Q: What does HSE06 ΔSCF on r2SCAN+rVV10 geometries give for a C atom (in C6H16NSi; bonded to 2 H, N and C; one of 2 alike) of the adsorbed product of the step O-H* + SiMe3(NEt2) → O-SiMe2(NEt2)* + CH4 on α-cristobalite SiO2(101) with 4.9 Q³ silanols/nm² (0.61 nm⁻² coverage) (remark: its lab check passed, but had no case like this; the product may have lower forms)?
A: The C 1s BE (vs. E_vac of the adsorbate-free surface, one-point calibration to experiment) is 291.20 eV.

Q: What does PBEsol ΔSCF on r2SCAN+rVV10 geometries give for a C atom (bonded to 2 H, N and C; one of 4 alike) of intact adsorbed Zr(NEtMe)4 on clean (0001) face of Al2O3 in the alpha phase (0.73 nm⁻² coverage) (remark: its lab check passed, but had no case like this)?
A: The C 1s BE (vs. E_vac of the adsorbate-free surface, one-point calibration to experiment) is 290.58 eV.

Q: What does PBEsol ΔSCF on r2SCAN+rVV10 geometries give for a C atom (bonded to H, 2 C and Ir; C-C 1.44 Å, C-Ir 2.18 Å; one of 2 alike) of gaseous (1,3-cyclohexadiene)(methylcyclopentadienyl)iridium (Ir(MeCp)(chd)) (isolated molecular species) (remark: its lab check passed, but lacked some of these elements)?
A: The carbon 1s ionisation energy referred to the vacuum level and calibrated against one measured line is 290.05 eV and the C 1s XPS peak shift in binding energy, referenced to C with 4 bonded H neighbours in CH4 vapour is -0.79 eV.

Task: estimate the RPBE ΔSCF on r2SCAN+rVV10 geometries result for a C atom (in C2H6In; bonded to 3 H and In) of reacted InMe3 (split into C2H6In (on Si and Ti) and CH3 (on Si)) on clean (001)-oriented C54 TiSi2 surface (0.64 nm⁻² coverage) (remark: its lab check passed, but had no case like this; the thin slab distorts; the surface is metastable, as it has a lower form; other products may be lower).
Answer: C 1s XPS peak position on a Fermi-referenced binding-energy scale calibrated with one measured line 284.14 eV